Relaxed structures from a DFT study of the aqueous cleavage of the Si-N bond of Si(OPO(OH)2)(OH)2-NHSiH3 (a cluster model of nitride in phosphoric acid) by HF; 3 further explicit waters

They can include metastable forms and fragments. Learned potentials proposed many of the starting structures.

The reactants' complex (1 F, 15 H, 1 N, 9 O, 1 P and 2 Si atoms, singlet), relaxed in B3LYP-D4 in a continuum of water:
29
pbc="F F F"
O -1.156 -1.587 1.943
P 0.213 -1.255 1.265
O 1.152 -2.399 1.321
O 0.833 0.01 1.954
O -0.117 -0.864 -0.217
Si -0.469 0.329 -1.314
O 0.164 -0.171 -2.721
O -2.111 0.367 -1.263
N 0.166 1.841 -0.898
Si 1.823 2.365 -0.893
F 0.743 -2.773 -2.877
O 1.922 -3.571 -0.949
O -0.828 1.996 2.413
O -2.866 0.289 1.499
H 1.619 -3.144 -0.097
H 0.216 0.788 2.135
H 0.357 -1.131 -2.833
H -2.594 0.957 -1.862
H -0.5 2.485 -0.465
H 2.183 2.912 0.438
H 2.076 3.42 -1.908
H 2.666 1.186 -1.2
H -2.31 1.03 1.829
H 1.784 -4.525 -0.835
H 1.236 -3.119 -2.031
H -0.623 2.798 1.904
H -0.864 2.282 3.341
H -2.822 0.368 0.523
H -1.893 -0.884 1.798
